1. Al3PAsSb in #8, neutral aluminum-site vacancy (V(Al)) (next to 1 As, 1 P and 2 Sb), 54-atom cell: r²SCAN+D3(BJ) (remark: doubtful: the moment doesn't fit the electron count, so bands are partly filled on this k-mesh) total magnetization of the cell 0.807 μB, highest spin magnetic moment among all atomic sites 0.090 μB
2. CaCl2-type TiO2, substitutional hydrogen impurity at the oxygen site (H(O)), under -1.5% of biaxial strain in the (100) plane, 3.12% H: DFT (LDA) (remark: doubtful) total magnetization of the cell 0.392 μB, highest spin magnetic moment among all atomic sites 0.113 μB